Calculated properties

PaCs2I4Cl2 [#12] was studied in r2SCAN+rVV10, where its effective electron mass in the b direction equals 3.1 m_0 and its effective mass of electrons at an angle of 3° to the crystallographic a axis equals 40 m_0.
Within r2SCAN+rVV10, C30H24N4O2 [P1] is found to have a number of 2p electrons per nitrogen atom in filled states of 3.3 and a N 2p-band center vs. VBM (occupied states) of -5.11 eV.